Simulation summary

crystal & case & theory & remark & result \\
\hline
an isolated pair of neutral Cd and I atoms & lowest electronic state found, classical scattering by the repulsive part of the potential, by centre-of-mass energy & scalar-relativistic MP2 & not checked against measurements & momentum-transfer cross section (at 100 eV) 5.52 Å² \\
low-density a-InGaZnO$_{4}$ (ρ = 5.53 g/cm³) & O atom (bonded to 2 Ga and 1 Zn; 2.84 Å from the defect) at an O vacancy holding one H (charge +1; as H on metal; the missing O was bonded to 3 In and 1 Ga; nearest metals Ga at 1.9 Å, In at 2.3 Å, In at 2.4 Å, In at 2.5 Å and In at 3.0 Å) & LAK on r2SCAN geometries & such values missed their lab check; a learned potential made the glass & quadrupole coupling C_Q of ¹⁷O 4.41 MHz \\